Simulation summary

crystal; space group; case; method; result
LiVSe2; R3m; (0001) in-plane biaxial strain of +1.5%, no out-of-plane cell relaxation; r²SCAN; "reciprocal of the direction-averaged inverse hole effective mass 1.226 m_0; elastic strain energy 4.495 meV atom⁻¹; mean in-plane stress (negative in compression) 2.747 GPa"
Cs2MgSnSe4; I-42m; -; r2SCAN-L; reciprocal of the direction-averaged inverse hole effective mass 0.760 m_0